Ca4Zn3In (I4/mmm), (100) surface, 13.0 Å film
functional: r²SCAN+D3(BJ)-ATM
calculated energy gap: 0.00 eV

(100) RhCo surface (I4_1/amd, No. 141), 3.6 Å film
functional: HSE06 hybrid DFT
calculated energy gap: 0.00 eV

Al2BP2As (I-4m2, No. 119)
functional: rSCAN
calculated energy gap: 1.00 eV

(110) FePt4Pd4 surface (I4/mmm, No. 139), 11.6 Å film
functional: vdW-DF-cx
calculated energy gap: 0.00 eV

Ba3SnTe4 (Pmm2)
functional: PBEsol0
calculated energy gap: 2.16 eV

Ir4Ni (C2/m, No. 12)
functional: DFT (PBEsol)
calculated energy gap: 0.00 eV

(11-20) La2Pd2SiAs surface (P-6m2, No. 187), 10.7 Å film
functional: HSE06 hybrid DFT
calculated energy gap: 0.00 eV

(010) HgZn2O3 surface (Fdd2, No. 43), 5.1 Å film
functional: r²SCAN+SOC
calculated energy gap: 2.03 eV